TASK predicts that near-interface V_N in a SiO2/Si3N4 stack (3-coordinated site (all Si) in amorphous Si3N4, 4.6 Å away from interface 1) (remark: one site in one model; shallow levels aren't counted) has a stable charge state at the VBM of amorphous Si3N4 of 1 e and a stable charge state with the Fermi level at the conduction band minimum of a-Si3N4 of -3 e.